1. Cs3KZn2Sn2 (Pm): r2SCAN + SOC spin-orbit-induced spin splitting in the valence band 12 meV, coefficient α of the SOC-induced valence-band spin splitting 0.10 eV Å, conduction-electron spin splitting 0.00 meV
2. rhombohedral K2O3Sn2: r2SCAN + SOC spin-orbit-induced spin splitting in the valence band 0.00 meV, coefficient α of the SOC-induced valence-band spin splitting 0.00 eV Å, conduction-electron spin splitting 0.00 meV, conduction-band spin-splitting coefficient α 0.00 eV Å
3. C8H14ClNO (P2_1): r2SCAN + SOC spin-orbit-induced spin splitting in the valence band 0.00 meV, conduction-electron spin splitting 0.00 meV
4. Tl2PdF6 (P-3m1): r2SCAN + SOC spin-orbit-induced spin splitting in the valence band 0.00 meV, coefficient α of the SOC-induced valence-band spin splitting 0.00 eV Å, conduction-electron spin splitting 0.00 meV, conduction-band spin-splitting coefficient α 0.00 eV Å
5. Al2Br8Ge (C2/m): r2SCAN + SOC spin-orbit-induced spin splitting in the valence band 0.00 meV, coefficient α of the SOC-induced valence-band spin splitting 0.00 eV Å, conduction-electron spin splitting 0.00 meV, conduction-band spin-splitting coefficient α 0.00 eV Å
6. C17H17N3O3 (P-1): r2SCAN + SOC spin-orbit-induced spin splitting in the valence band 0.00 meV, coefficient α of the SOC-induced valence-band spin splitting 0.00 eV Å, conduction-electron spin splitting 0.00 meV, conduction-band spin-splitting coefficient α 0.00 eV Å
7. BeF4NaTl (P2_1/m): r2SCAN + SOC spin-orbit-induced spin splitting in the valence band 0.00 meV, coefficient α of the SOC-induced valence-band spin splitting 0.00 eV Å, conduction-electron spin splitting 0.00 meV, conduction-band spin-splitting coefficient α 0.00 eV Å
8. RbK4CuO2Se (P4/mmm): r2SCAN + SOC spin-orbit-induced spin splitting in the valence band 0.00 meV, coefficient α of the SOC-induced valence-band spin splitting 0.00 eV Å, conduction-electron spin splitting 0.00 meV, conduction-band spin-splitting coefficient α 0.00 eV Å